PBEsol run on Mg2Hg2SeS3 [Pm] finished: Voigt–Reuss–Hill shear modulus = 16.14 GPa, E_VRH = 44.12 GPa, largest normal-mode wavenumber at the simulation cell's Brillouin-zone center = 344.6 cm⁻¹, ΔE_mix vs. Pmn21 MgHgSe2 and Pmn21 MgHgS2 = 14.80 meV atom⁻¹, Hill-averaged Poisson ratio = 0.367, longitudinal wave velocity of the polycrystalline aggregate = 3.833 km/s
MACE-MPA-0 (machine-learned potential) run on Si2S3O [C2, monoclinic] finished: Voigt–Reuss–Hill shear modulus = 21.87 GPa, E_VRH = 53.47 GPa, ΔE_mix vs. I-42d SiS2 and I-42d SiO2 = 96.03 meV atom⁻¹, Hill-averaged Poisson ratio = 0.223, longitudinal wave velocity of the polycrystalline aggregate = 5.325 km/s, polycrystalline transverse sound velocity = 3.181 km/s
EAM (force field) run on Ni8CuAg5 [Amm2, orthorhombic] finished: Voigt–Reuss–Hill shear modulus = 35.99 GPa, E_VRH = 97.72 GPa, largest normal-mode wavenumber at the simulation cell's Brillouin-zone center = 250.2 cm⁻¹, ΔE_mix vs. I4/mmm Ni4Cu3 and I4/mmm Ni4Ag3 = 16.35 meV atom⁻¹, Hill-averaged Poisson ratio = 0.357, longitudinal wave velocity of the polycrystalline aggregate = 4.171 km/s
SevenNet-0 (machine-learned potential) run on Y8Bi2TeS5 [Immm] finished: Voigt–Reuss–Hill shear modulus = 24.06 GPa, E_VRH = 65.53 GPa, largest normal-mode wavenumber at the simulation cell's Brillouin-zone center = 276.2 cm⁻¹, ΔE_mix vs. Cmmm Y4BiTe3 and Cmmm Y4BiS3 = 63.33 meV atom⁻¹, Hill-averaged Poisson ratio = 0.362, longitudinal wave velocity of the polycrystalline aggregate = 4.341 km/s
HSE06 run on LiFeHf2O6 [R3, rhombohedral] finished: Voigt–Reuss–Hill shear modulus = 70.51 GPa, E_VRH = 182.5 GPa, stiffness matrix element C11 = 278.5 GPa, stiffness matrix element C12 = 123.8 GPa, stiffness matrix element C13 = 75.95 GPa, stiffness matrix element C33 = 234.5 GPa
MACE-MPA-0 (machine-learned potential) run on AgAlSiTe2Se2 [C2, monoclinic] finished: Voigt–Reuss–Hill shear modulus = 15.89 GPa, E_VRH = 40.91 GPa, largest normal-mode wavenumber at the simulation cell's Brillouin-zone center = 357.6 cm⁻¹, ΔE_mix vs. I-4 AgAlSiTe4 and I-4 AgAlSiSe4 = 7.636 meV atom⁻¹, Hill-averaged Poisson ratio = 0.287, longitudinal wave velocity of the polycrystalline aggregate = 3.344 km/s
PET-OMAD-S+D3(BJ) (machine-learned potential) run on BeCd4SSe4 [R3m] finished: Voigt–Reuss–Hill shear modulus = 16.39 GPa, E_VRH = 45.10 GPa, stiffness matrix element C11 = 80.04 GPa, stiffness matrix element C12 = 46.15 GPa, stiffness matrix element C13 = 46.32 GPa, stiffness matrix element C33 = 112.3 GPa
PBEsol run on Mg2Zn2S3Te [Cm] finished: Voigt–Reuss–Hill shear modulus = 21.55 GPa, E_VRH = 57.59 GPa, Hill-averaged Poisson ratio = 0.336, longitudinal wave velocity of the polycrystalline aggregate = 4.887 km/s, polycrystalline transverse sound velocity = 2.430 km/s
PET-OMAD-S+D3(BJ) (machine-learned potential) run on W2Mo3Se10 [Cm, monoclinic] finished: Voigt–Reuss–Hill shear modulus = 46.68 GPa, E_VRH = 115.3 GPa, Hill-averaged Poisson ratio = 0.235
PET-OMat-S (machine-learned potential) run on La2Pt3AgSi4 [P-4m2] finished: Voigt–Reuss–Hill shear modulus = 52.92 GPa, E_VRH = 139.6 GPa, stiffness matrix element C11 = 193.1 GPa, stiffness matrix element C12 = 79.38 GPa, stiffness matrix element C13 = 105.0 GPa, stiffness matrix element C33 = 195.4 GPa
SevenNet-0 (machine-learned potential) run on CsKTeSe [P3m1, trigonal] finished: Voigt–Reuss–Hill shear modulus = 5.52 GPa, E_VRH = 14.05 GPa, stiffness matrix element C11 = 17.66 GPa, stiffness matrix element C12 = 7.27 GPa, stiffness matrix element C13 = 6.88 GPa, stiffness matrix element C33 = 15.78 GPa
MACE-MPA-0 (machine-learned potential) run on Rh5Si2Ge [Pbam] finished: Voigt–Reuss–Hill shear modulus = 81.34 GPa, E_VRH = 216.1 GPa, largest normal-mode wavenumber at the simulation cell's Brillouin-zone center = 350.2 cm⁻¹, ΔE_mix vs. Pbam Rh5Si3 and Pbam Rh5Ge3 = 18.86 meV atom⁻¹, Hill-averaged Poisson ratio = 0.329, longitudinal wave velocity of the polycrystalline aggregate = 5.746 km/s